{"formula": "Zr2TaNb5O12", "sg": "P1", "xc": "PBEsol", "polycrystalline longitudinal elastic wave velocity vl [km/s]": 6.096, "transverse elastic wave velocity in the polycrystal [km/s]": 3.210, "elastic-constant Debye temperature TD [K]": 445.4}
{"formula": "Ti2TaMo3", "sg": "Cmm2", "xc": "WC", "density of states within about 0.2 eV of the Fermi energy [states/eV per atom]": 1.233}